{"compound": "Si(001)/SiO2/HfO2 structure with lanthanum incorporated in the gate dielectric", "system": "O atom (bonded to 1 Si at 1.63 Å, 1 Hf at 2.22 Å and 1 La at 2.63 Å; 0.4 Å into the amorphous SiO2 from the SiO2/HfO2 interface nearest the channel's lower face) in a stack", "method": "r²SCAN ΔSCF on HSE06 geometries", "remark": "atoms' shifts narrowly missed their lab check; one small model of the interface", "O 1s core-level shift (CLS) from the average BE inside the amorphous SiO2 covering the channel's upper face [eV]": -1.19}
{"compound": "splitting of the germanium model compound GeF3-GeH3 at the Ge-Ge bond by the HF2⁻ anion in water", "system": "3 added explicit waters, c(etchant) = 1 mol/L, along the associative path", "method": "ωB97M-V/SMD//B3LYP-D4", "remark": "this method missed its lab check", "reactant complex (RC) electronic energy relative to infinitely separated reactants [kJ mol⁻¹]": -22.2, "electronic energy of the first intermediate (adduct) relative to the separated reactants [kJ mol⁻¹]": -64.5, "electronic energy of the second transition state relative to the separated reactants (Ge-F forms and H transfer) [kJ/mol]": -52.1, "electronic energy of the adduct intermediate IM2 with respect to the separated reactants [kJ mol⁻¹]": -63.2, "electronic energy of the third transition state relative to the separated reactants (Ge-Ge breaks) [kJ/mol]": 65.3, "electronic energy of the third intermediate relative to the separated reactants (with the bond broken and a new group on the center) [kJ/mol]": 60.5}
{"compound": "hydrogen interstitial defect in amorphous In-Ga-Zn oxide of metal composition In:Ga:Zn = 1:2:1", "system": "number of atoms: 171, sample index: 4, Fermi level: CBM, reference: ½H2", "method": "HSE06 hybrid DFT", "remark": "a learned potential made the glass; not checked against measurements; includes a lasting rearrangement of the glass", "defect formation energy at the lowest-energy site (q = -1, OH beside two trapped electrons) [eV]": 0.45}
{"compound": "Si(110):H", "system": "reaction GeH4(g) + H* → GeH3* + H2(g) (exchange with a surface group; the molecule's Ge atom gives one of its own H atoms to the leaving group, and takes the surface's) at a surface Si atom, lateral cell area of 1.25 nm²", "method": "r²SCAN+rVV10", "remark": "not checked against measurements", "energy of adsorption before reaction, with negative values for bound states [eV]": -0.15, "reaction energy after desorption of the gaseous product, relative to the separated reactants [eV]": -0.22, "product-complex energy relative to the separated reactants (products adsorbed, not yet desorbed) [eV]": -0.25, "E_des of the gaseous product [eV]": 0.03}
{"compound": "Hf0.5Zr0.5O2 in the polar orthorhombic Pca2_1 phase", "system": "polar-phase (111) in-plane lattice, ε_∥ = +1%, this phase in its lowest-energy epitaxial orientation, single quasirandom Hf16Zr16O64 supercell", "method": "r2SCAN meta-GGA", "remark": "not checked against measurements", "calculated VBM–CBM gap [eV]": 4.55}
{"compound": "wurtzite GaN with B on 4.17% of the cation sites", "system": "(0001) film at -3% biaxial strain, one quasi-random Ga46B2N48 cell, uniform polarization reversal through the layered hexagonal structure", "method": "r²SCAN+rVV10", "spontaneous polarization P_s (half the switched charge along c) [μC cm⁻²]": 149.5, "mean anion shift relative to the cation sublattice [Å]": 1.366, "effective charge of an anion over its travel [e]": -2.88}
{"compound": "clean Co(0001) surface", "system": "butanethiol adsorbed, slab cell with a surface area of 0.84 nm²", "method": "r²SCAN+rVV10", "molecular ΔE_ads (negative for binding) [eV]": -1.60}
{"compound": "interstitially incorporated Ga in amorphous Al2O3", "system": "q = 0, ensemble mean over amorphous models, lowest-energy site in each", "method": "r2SCAN meta-GGA", "remark": "not checked against measurements; a learned potential made the glass; charge or spin leaves the guest in some cells", "solution energy relative to bulk Ga [eV]": 2.49, "solution energy relative to an isolated Ga atom [eV]": -0.35}